When Hg2Mg3S4Se (I-4m2) is calculated with HSE06, the volume is 24.6 Å³ per atom.
When C10H10O2S2 (C2/c) (-0.75% biaxial strain in the (010) plane) is calculated with rVV10, the electron effective mass is 2.61 electron masses.
When AuC2Na (P4/mmm) ((001) in-plane biaxial strain of +2%) is calculated with PET-MAD-S 1.6 (machine-learned potential), the volume is 18.7 Å³ per atom.
We ran MACE-MPA-0 (machine-learned potential) on CGe4Si4Sn (I-4m2) (applied [110]–[001] shear of +6.75%) and found that its energy relative to the unstrained cell is 8.026 meV/atom and its shear stress is 1.955 GPa.
When MoN2Ta (P-6m2) is calculated with LDA, the density of states within about 0.2 eV of the Fermi level is 0.458 states/eV per atom and the mean Fermi velocity is 4.788 10⁵ m/s.
When Hg2S2Te3Zn3 (R3m) (-1.5% uniaxial deformation along [1-100]) is calculated with PBEsol, the energy relative to the unstrained cell is 0.809 meV/atom and the uniaxial stress, positive in tension is -0.696 GPa.
We ran LDA on Ag3AsK3Sb (R3m) (P = 6 GPa) and found that its median energy of the optical transitions is 2.512 eV.
When KZn4As3 (P4/mmm) is calculated with PET-OMat-S (machine-learned potential), the lowest optical phonon at the zone centre (negative if imaginary) is 52.54 cm⁻¹.
When VCoGe (Pnma) is calculated with vdW-DF3-opt1, the volume is 12.5 Å³ per atom.
We ran MACE-MPA-0 (machine-learned potential) on B2Ce2IrRh5 (I4/mmm) and found that its elastic constant C44 is 44.14 GPa, its Poisson's ratio (Hill average) is 0.363, its longitudinal speed of sound in a polycrystal is 4.992 km/s, its transverse speed of sound in a polycrystal is 2.313 km/s and its elastic Debye temperature is 313.7 K.
When C10H24Cu2N4O8 (P-1) (at 0.5 GPa) is calculated with rVV10 (remark: not the ground state; doubtful: two programs disagree under rVV10), the hole mass (harmonic mean over directions) is 3.241 m_e.
When HfO16Ti7 (P1) is calculated with GFN1-xTB (tight binding), the calculated band gap is 2.00 eV.